Computed values

When the reaction [CHO2]* + Ru(tmm)(CO)3 → [CHO2]Ru(tmm)(CO)2* + CO (Ru(tmm)(CO)3 = tricarbonyl(trimethylenemethane)ruthenium) at a full inhibitor layer of HCOOH (bound by HCOOH + OH* → CHO2* + H2O; 4.1 per nm²), less one molecule per cell, on a-SiO2 with an OH site density of 4.1 sites/nm² (1.45 nm² supercell) is calculated with r2SCAN+rVV10 (remark: not checked against measurements; one patch of a glass that a learned potential made; the slab has a lower form), the energy of the adsorbed products relative to the separated reactants is 0.69 eV and the overall reaction energy, separated reactants to separated products is 0.84 eV.
When CH3NCH(a) → CH3N(a) + CH(a) on the cobalt (0001) surface is calculated with RPBE//rev-vdW-DF2 (remark: not checked against measurements), the ΔE_rxn (species adsorbed separately) is -0.27 eV.
We ran rev-vdW-DF2 on the reaction SiN(C(CH3)(NCH3))(CH3)* → Me-amd* + Si* on Ir(111) (Me-amd: N,N'-dimethylacetamidinate) (remark: not checked against measurements) and found that its ΔE_rxn (species adsorbed separately) is -0.35 eV.
When the surface reaction CF4_ads → CF3_ads + F_ads on single-crystal Mo(110) is calculated with RPBE//rev-vdW-DF2 (remark: not checked against measurements), the ΔE_rxn (species adsorbed separately) is -1.12 eV.
When the reaction N-H* + Mo(MeCp)(CO)2(NO) → N-Mo(CO)2(NO)* + MeCpH (Mo(MeCp)(CO)2(NO) = dicarbonyl(methylcyclopentadienyl)(nitrosyl)molybdenum) at a full inhibitor layer of acetylacetone (enol) (bound by Hacac + NH2* → C5H7O2* + NH3; 3.4 per nm²), less one molecule per cell, on amorphous Si3N4 with surface densities of 4.3 NH2 and 4.3 NH per nm² (1.16 nm² supercell) is calculated with r2SCAN+rVV10 (remark: not checked against measurements; its edge-sharing tetrahedra may be unusually reactive; one patch of a glass that a learned potential made; the slab has a lower form), the energy of the adsorbed products relative to the separated reactants is 1.22 eV.
We ran r2SCAN+rVV10//rev-vdW-DF2 on the reaction Ru(chd)(CO)2* → Ru(chd)(CO)* + CO* on Ru(0001) (chd: 1,3-cyclohexadiene) (remark: this method puts whole depositions too far uphill) and found that its ΔE_rxn (species adsorbed separately) is -0.19 eV.
We ran r2SCAN+rVV10//rev-vdW-DF2 on the surface reaction AlH3F* + RuF4* ⟶ RuHF4* + AlH2F* on the Al-terminated RuAl(100) slab (remark: this method puts whole depositions too far uphill) and found that its ΔE_rxn (species adsorbed separately) is 0.94 eV.
When the etch step (*Si)SiCl3 + *Si-Cl → *Si-*Si + SiCl4(g) (SiCl4 leaving, with a neighbour's Cl; once the site has reacted with 2 Cl2) on Si(100)-(2×1), with one Cl on each dimer atom (1.18 nm² cell) is calculated with r2SCAN+rVV10 (remark: not checked against measurements; includes the strain of a crowded layer), the reaction energy to separated products at the most favourable site found is -1.00 eV and the ΔE_rxn (to adsorbed products) is -0.67 eV.